1. amorphous In-Ga-Zn oxide (In:Ga:Zn = 1:4:1), Ga atom (bonded to 4 O; 3.02 Å from the defect) at interstitial H (charge +1; as a hydroxyl; nearest metals Ga at 2.3 Å, Zn at 2.4 Å, Zn at 2.4 Å, Ga at 2.7 Å and Ga at 3.0 Å): HSE06 on r2SCAN geometries (remark: such values missed their lab check; a learned potential made the glass) gallium-71 quadrupolar coupling C_Q -19.9 MHz
2. a-InGaO (In:Ga = 1:5), Ga atom (bonded to 4 O; to 5 O without the defect; 3.81 Å from the defect) at an O vacancy (charge +2; the missing O was bonded to 3 Ga; nearest metals Ga at 1.9 Å, Ga at 2.2 Å, Ga at 2.8 Å, Ga at 3.0 Å and Ga at 3.3 Å): HSE06 on r2SCAN geometries (remark: such values missed their lab check; a learned potential made the glass; includes a lasting rearrangement of the glass) gallium-71 quadrupolar coupling C_Q -28.2 MHz
3. a-GaZnO (Ga:Zn = 5:1), Ga atom (bonded to 4 O; 3.94 Å from the defect) at an O vacancy (charge +2; the missing O was bonded to 3 Ga; nearest metals Ga at 1.9 Å, Ga at 2.2 Å, Ga at 2.3 Å, Ga at 3.0 Å and Ga at 3.5 Å): LAK on r2SCAN geometries (remark: such values missed their lab check; a learned potential made the glass; the sign means little, as η is near 1) gallium-71 quadrupolar coupling C_Q 16.6 MHz